At the ωB97M-V/C-PCM//B3LYP-D4 level, the cleavage of the Zn–O bond in the Zn(OH)(H2O)2–OIn(OH)2(H2O) cluster (a model of In, Ga, Zn or Sn oxide, e.g. IGZO or ITO) by aqueous HF2⁻ (1 M etchant, 3 more waters treated explicitly, bond from the metal to the incoming group forms first) (remark: this method missed its lab check; the change with temperature is unreliable; the metal has fewer neighbors than in many solids, so may react far more easily than its film; the metal may hold too few waters; ωB97M-V's barriers on metals are below measured ones; forms with a further bridge, which can be much lower, were left out) shows a log10(k_Eyring/s⁻¹) per bond at 80 °C with 1 mol/L etchant of 7.6.
According to RPBE, an intact Zn–O bond close to the interface between amorphous SiO2 and the amorphous InGaZnO4 beneath it (model 2) (0.1 Å into the amorphous SiO2 from interface 1, total charge 0, reaction: Zn-O + HF → Zn-F + H-O) (remark: one path at one site in one model; may include a change elsewhere in the stack; not checked against measurements) has an EIS − E(site⁰) − E(HF, gas) of 0.69 eV, an energy of the transition state with respect to the neutral site plus free HF of 1.13 eV and a final-state energy on the reaction path, measured from the unreacted neutral site and isolated HF of 0.18 eV.
According to ωB97X-D3(BJ), gaseous AlFI2⁻ (doublet, anion of: fluorodiiodoaluminium) has a q_Hirshfeld(Al) of 0.10 e, a q_Hirshfeld(F) of -0.37 e, a Hirshfeld partial charge on each iodine atom of -0.37 e, a Hirshfeld atomic spin population of aluminum of 0.72, a Hirshfeld atomic spin population of fluorine of 0.04 and a Hirshfeld atomic spin population of each I of 0.12.
According to r2SCAN+rVV10, the reaction Si-N + NH3 → Si-NH2 + H-N of one molecule with one Si-N bond in amorphous Si46N32C26H28 (SiCN:H, [H] = 21 at.%) (at one 1.79 Å bond picked for a low transition state and for a low product, with the attacked Si bonded to 1 H and 3 N, and the leaving N to 3 Si at angles of 89° and 120° to the bond) (remark: the glass is a bond-switching model; this glass's gap and easiest reactions may be those of defects) has a zero-point energy correction to the pre-reaction complex energy (relative to the free gas and the empty glass) of 0.12 eV.